With PBE, we obtain for NiRuGeSi [P1] (2/2 superlattice) a mean nearest-neighbour (NN) distance of nickel for a coordination number of 13 of 2.686 Å.